First-principles data

Q: What does DD-RSH-CAM give for a rhenium atom occupying a titanium lattice site in rutile (titanium dioxide) (remark: this charge state isn't settled)?
A: The shortest Re–O separation, defect charge +3 is 1.83 Å, the magnitude of the Re displacement from its lattice site for defect charge +3 is 0.01 Å, the shortest Re–O separation, defect charge +2 is 1.85 Å, the magnitude of the Re displacement from its lattice site for defect charge +2 is 0.00 Å, the shortest Re–O separation, defect charge +1 is 1.91 Å and the magnitude of the Re displacement from its lattice site for defect charge +1 is 0.00 Å.